First-principles data

formula & space group & functional & plasmonic quality −ε1/ε2 at 555 nm & reflectance at 555 nm [%] & transmittance of daylight through a film 10 nm thick [%] & contrast of the reflectance between polarisations at 555 nm [points] & ratio of the second-greatest to the greatest of the three principal plasma energies \\
\hline
Bi2CdBa & I4/mmm, no. 139 & r2SCAN+rVV10 & 0.00 & 41 & 31 & 8 & 1 \\